Ga₃SbNAs₃ (Amm2) by PET-MAD-S 1.6 (machine-learned potential) → lowest optical phonon at the zone centre (negative if imaginary) 33.46 cm⁻¹
AlGaIn₂P₄ (R3m) by vdW-DF3-opt2 → computed smallest direct gap 0.768 eV